First-principles data

Within PBEsol, orthorhombic BaN₃Ti₂ [Immm, No. 71] is found to have a polycrystalline longitudinal elastic wave velocity v_l of 7.088 km/s, a transverse acoustic velocity v_T in polycrystalline form of 3.902 km/s and a Debye temperature from elastic constants of 550.2 K.

Within PBEsol, monoclinic AlAs₂Ga₂P [Cm, No. 8] is found to have a polycrystalline longitudinal elastic wave velocity v_l of 5.532 km/s, a transverse acoustic velocity v_T in polycrystalline form of 3.184 km/s and a Debye temperature from elastic constants of 376.4 K.

orthorhombic CHf₂N₂Nb [Imm2, No. 44] was studied in PBEsol, where its polycrystalline longitudinal elastic wave velocity v_l equals 6.612 km/s, its transverse acoustic velocity v_T in polycrystalline form equals 3.887 km/s and its Debye temperature from elastic constants equals 570.4 K.

cubic CdNaP [F4̄3m, No. 216] was studied in PBEsol, where its polycrystalline longitudinal elastic wave velocity v_l equals 4.552 km/s, its transverse acoustic velocity v_T in polycrystalline form equals 2.615 km/s and its Debye temperature from elastic constants equals 312.6 K.

cubic GeLiRhZr [F4̄3m, No. 216] was studied in PET-OMAD-S (machine-learned potential), where its polycrystalline longitudinal elastic wave velocity v_l equals 5.296 km/s, its transverse acoustic velocity v_T in polycrystalline form equals 2.700 km/s and its Debye temperature from elastic constants equals 366.5 K.

CdY3N [Pmmm] was studied in PBEsol, where its polycrystalline longitudinal elastic wave velocity v_l equals 4.489 km/s, its transverse acoustic velocity v_T in polycrystalline form equals 2.485 km/s and its Debye temperature from elastic constants equals 294.7 K.

Within PBEsol, orthorhombic Al₂Co₃Ge [Cmmm, No. 65] is found to have a polycrystalline longitudinal elastic wave velocity v_l of 6.638 km/s, a transverse acoustic velocity v_T in polycrystalline form of 3.623 km/s and a Debye temperature from elastic constants of 534.6 K.

Within PET-OMAD-S (machine-learned potential), cubic ordered W₀.₇₅Mo₀.₂₅ [Pm3̄n, No. 223] is found to have a polycrystalline longitudinal elastic wave velocity v_l of 5.235 km/s, a transverse acoustic velocity v_T in polycrystalline form of 2.748 km/s and a Debye temperature from elastic constants of 364.4 K.